Simulation summary

Calculations on a shorted capacitor of tetragonal (P4mm) BaTiO3 (001) between SrO-ended SrRuO3(001) electrodes (17 cation planes thick, ending in TiO2, at -1% biaxial strain, cubic perovskite SrRuO3 strained to fit the film, abrupt single-domain model) with PBEsol with a finer k-mesh on r2SCAN+rVV10 geometries (remark: the same calculation in r2SCAN+rVV10 missed its lab check; sensitive to spin; a band edge is near the Fermi level in r2SCAN+rVV10, so carriers may spill into the film; includes any change in the interface's bonding) yield an n-type Schottky barrier for P away from the electrode relative to P toward it of 0.89 eV.
Calculations on a shorted capacitor of wurtzite Al0.67Sc0.33N (0001) between Al(111) electrodes (8 cation planes thick, ordered alloy with zigzag chains of the rarer cation, fcc Al strained to fit the film, abrupt single-domain model, with 1/3 H added for each outermost cation at its top interface, at the bottom electrode) with r2SCAN+rVV10 (remark: this method missed its lab check; an electrode reconstructed; includes any change in the interface's bonding) yield an n-type Schottky barrier for P away from the electrode relative to P toward it of -0.35 eV, an electron barrier change ΔΦ_n upon switching, scaled to the thick-film limit (polarization away from the electrode minus toward it) of -0.34 eV and an effective screening length of -0.014 Å.
With PBEsol on r2SCAN+rVV10 geometries, we obtain for a shorted capacitor of polar (Pca21) Hf0.5Zr0.5O2 (111) between Ru(0001) electrodes (6 cation planes thick, ordered alloy, hcp Ru strained to fit the film, abrupt single-domain model, polarization counted from cubic fluorite, with Nb in place of all the outermost cations and 1/2 O added for each outermost cation at its top interface, at the bottom electrode) (remark: the same calculation in r2SCAN+rVV10 missed its lab check; includes any change in the interface's bonding) an n-type Schottky barrier for P away from the electrode relative to P toward it of -0.10 eV.
With PBEsol on r2SCAN+rVV10 geometries, we obtain for a shorted capacitor of polar (Pca21) Hf0.5Zr0.5O2 (001) between W(110) electrodes (8 cation planes thick, ordered alloy, bcc W strained to fit the film, abrupt single-domain model, polarization counted from cubic fluorite, with 1/2 F added for each outermost cation at its top interface, at the bottom electrode) (remark: the same calculation in r2SCAN+rVV10 missed its lab check; includes any change in the interface's bonding) an n-type Schottky barrier for P away from the electrode relative to P toward it of -0.17 eV.
Calculations on a shorted capacitor of polar (Pca21) ZrO2 (001) between VO2-ended SrVO3(001) electrodes (8 cation planes thick, cubic perovskite SrVO3 strained to fit the film, abrupt single-domain model, polarization counted from cubic fluorite) with spin-polarized r2SCAN+rVV10 on geometries relaxed without spin (remark: the same calculation in r2SCAN+rVV10 missed its lab check; the electrode is strained by up to 6.3%; an electrode reconstructed; sensitive to spin; includes any change in the interface's bonding) yield an n-type Schottky barrier for P away from the electrode relative to P toward it of -0.83 eV.
With r2SCAN+rVV10, we obtain for a polar Pca2_1 Hf0.5Zr0.5O2(001) slab between the Ti faces of two TiN(111) electrodes shorted together (8 cation planes thick, ordered alloy, at -1% biaxial strain, rock-salt TiN strained to fit the film, abrupt single-domain model, polarization counted from cubic fluorite) (remark: this method missed its lab check; includes any change in the interface's bonding) an n-type Schottky barrier for P away from the electrode relative to P toward it of 0.12 eV, an electron barrier change ΔΦ_n upon switching, scaled to the thick-film limit (polarization away from the electrode minus toward it) of 0.12 eV and an effective screening length of 0.009 Å.
Calculations on (0001)-oriented wurtzite GaN between shorted (111)-oriented nickel electrodes (8 cation planes thick, fcc Ni strained to fit the film, abrupt single-domain model) with PBEsol on r2SCAN+rVV10 geometries (remark: the same calculation in r2SCAN+rVV10 missed its lab check; includes any change in the interface's bonding) yield an n-type Schottky barrier for P away from the electrode relative to P toward it of -0.48 eV.
Calculations on a tetragonal P4mm KNbO3(001) slab between two Ir-terminated IrAl(001) contacts held at the same potential (17 cation planes thick, ending in KO, CsCl-type IrAl strained to fit the film, abrupt single-domain model) with LDA on r2SCAN+rVV10 geometries (remark: the same calculation in r2SCAN+rVV10 missed its lab check; the electrode is strained by up to 6.1%; sensitive to the k-mesh; carriers spilled into the film in r2SCAN+rVV10, so barriers and fields reflect a pinned band edge, not the interface; includes any change in the interface's bonding) yield an n-type Schottky barrier for P away from the electrode relative to P toward it of 0.66 eV.
With TASK on r2SCAN+rVV10 geometries, we obtain for a shorted capacitor of polar (Pca21) Hf0.5Zr0.5O2 (001) between Mo(110) electrodes (8 cation planes thick, ordered alloy, bcc Mo strained to fit the film, single domain, polarization counted from cubic fluorite, with Si in place of all the outermost cations at its top interface, at the bottom electrode) (remark: the same calculation in r2SCAN+rVV10 missed its lab check; an interface reacted; includes any change in the interface's bonding) an n-type Schottky barrier for P away from the electrode relative to P toward it of 0.04 eV.
Calculations on a CoAl(110)/Pca2_1-HfO2(001)/CoAl(110) heterostructure under short-circuit boundary conditions (8 cation planes thick, CsCl-type CoAl strained to fit the film, abrupt single-domain model, polarization counted from cubic fluorite) with PBEsol with a finer k-mesh on r2SCAN+rVV10 geometries (remark: the same calculation in r2SCAN+rVV10 missed its lab check; the electrode is strained by up to 7.3%; includes any change in the interface's bonding) yield an n-type Schottky barrier for P away from the electrode relative to P toward it of -0.83 eV.
With RPBE on r2SCAN+rVV10 geometries, we obtain for a short-circuited ZrB2(0001)/AlN(0001)/ZrB2(0001) capacitor with a wurtzite film and Zr-terminated electrodes (8 cation planes thick, AlB2-type ZrB2 strained to fit the film, abrupt single-domain model) (remark: the same calculation in r2SCAN+rVV10 missed its lab check; includes any change in the interface's bonding) an n-type Schottky barrier for P away from the electrode relative to P toward it of -2.06 eV.
Calculations on a slab of hexagonal wurtzite Ga0.67Sc0.33N(0001) in contact on both sides with the (0001) surface of short-circuited titanium electrodes (8 cation planes thick, ordered alloy with zigzag chains of the rarer cation, hcp Ti strained to fit the film, single domain) with RPBE on r2SCAN+rVV10 geometries (remark: the same calculation in r2SCAN+rVV10 missed its lab check; an electrode reconstructed; an interface reacted; includes any change in the interface's bonding) yield an n-type Schottky barrier for P away from the electrode relative to P toward it of -0.55 eV.
Calculations on a tetragonal P4mm PbTiO3(001) slab between two Co-terminated CoAl(001) contacts held at the same potential (17 cation planes thick, ending in TiO2, CsCl-type CoAl strained to fit the film, abrupt single-domain model) with LDA on r2SCAN+rVV10 geometries (remark: the same calculation in r2SCAN+rVV10 missed its lab check; carriers spilled into the film in r2SCAN+rVV10, so barriers and fields reflect a pinned band edge, not the interface; includes any change in the interface's bonding) yield an n-type Schottky barrier for P away from the electrode relative to P toward it of 0.96 eV.
Calculations on a shorted capacitor of wurtzite ZnO (0001) between Al(111) electrodes (8 cation planes thick, fcc Al strained to fit the film, single domain) with LDA on r2SCAN+rVV10 geometries (remark: the same calculation in r2SCAN+rVV10 missed its lab check; an electrode reconstructed; an interface reacted; sensitive to the k-mesh; carriers spilled into the film in r2SCAN+rVV10, so barriers and fields reflect a pinned band edge, not the interface; includes any change in the interface's bonding) yield an n-type Schottky barrier for P away from the electrode relative to P toward it of -0.02 eV.
Calculations on a short-circuited SrVO3(001)/wurtzite AlN(0001)/SrVO3(001) capacitor with SrO-terminated electrodes (8 cation planes thick, cubic perovskite SrVO3 strained to fit the film, single domain) with LDA on r2SCAN+rVV10 geometries (remark: the same calculation in r2SCAN+rVV10 missed its lab check; an electrode reconstructed; an interface reacted; sensitive to spin; a band edge is near the Fermi level in r2SCAN+rVV10, so carriers may spill into the film; includes any change in the interface's bonding) yield an n-type Schottky barrier for P away from the electrode relative to P toward it of 4.05 eV.
With PBEsol on r2SCAN+rVV10 geometries, we obtain for a short-circuited Pt(001)/PbTiO3(001)/Pt(001) capacitor with a tetragonal P4mm film (17 cation planes thick, ending in PbO, fcc Pt strained to fit the film, abrupt single-domain model, with La in place of all the outermost cations at its top interface, at the bottom electrode) (remark: the same calculation in r2SCAN+rVV10 missed its lab check; carriers spilled into the film in r2SCAN+rVV10, so barriers and fields reflect a pinned band edge, not the interface; a band edge is near the Fermi level in r2SCAN+rVV10, so carriers may spill into the film; includes any change in the interface's bonding) an n-type Schottky barrier for P away from the electrode relative to P toward it of 0.16 eV.